| Formula | Symmetry | Theory | Formation energy from the elements [eV per atom] |
|---|---|---|---|
| Li2ZnRhF8 | Cmmm | DFT-r2SCAN | -2.43 |
| orthorhombic zirconium aluminum silicide (Zr2Al5Si) | #55 | DFT-r2SCAN | -0.43 |
| rhombohedral AsLaOZn | #166 | DFT-r2SCAN | -2.06 |
| orthorhombic francium zinc germanide (Fr2ZnGe) | #63 | DFT-r2SCAN | -0.13 |
| Mg5Pt2 | Ibam | DFT-r2SCAN | -0.66 |
| orthorhombic niobium indium antimonide (Nb12InSb3) | #47 | DFT-r2SCAN | -0.28 |
| hexagonal Mg-Ga compound Mg7Ga4 | #187 | DFT-r2SCAN | -0.14 |
| monoclinic sodium chromium fluoride (NaCrF4) | #14 | r2SCAN+U | -3.06 |
| C16H12Cl4N2 | P21/c | r2SCAN+rVV10 | -0.03 |
| tetragonal Ti-In-Ga compound Ti5In4Ga | #123 | DFT-r2SCAN | -0.31 |
| monoclinic rubidium sodium manganese chloride (RbNaMnCl4) | #11 | r2SCAN+U+rVV10 | -1.90 |
| orthorhombic Br4O4ScY3 | #38 | r2SCAN+rVV10 | -3.21 |
| BaLaTe4 | C2/m | r2SCAN+rVV10 | -1.50 |
| monoclinic H3NdO9S2 | #14 | r2SCAN+rVV10 | -1.85 |
| LiNd4Ge4 | Pnma | DFT-r2SCAN | -0.92 |
| cubic U-Pd-Ga compound U4PdGa12 | #229 | DFT-r2SCAN | -0.48 |